Calculated properties

O vacancy next to 2 substitutional N on 2 neighboring O sites, near the interface of amorphous HfO2 on amorphous In2O3, z = 0.0 Å into amorphous HfO2, with z = 0 at interface 1
functional: HISS
remark: one site in one model; the defect moves or rebonds away from this site; includes a wider rearrangement of the stack; an unsure charge correction; the same calculation in HSE06 missed its lab check
E_t − E_v (+4/+3), a-In2O3: 2.10 eV